Calculated properties

Formula	Case	Theory	Remark	Segregation energy from a substitutional site in bulk Ir (negative if bound) [eV]
Si-doped Σ3 (111)[1-10] symmetric tilt grain boundary of fcc Ir	substituting for Ir 2.2 Å from the boundary plane, one solute atom per 0.77 nm²	r²SCAN	this method missed its lab check	-0.13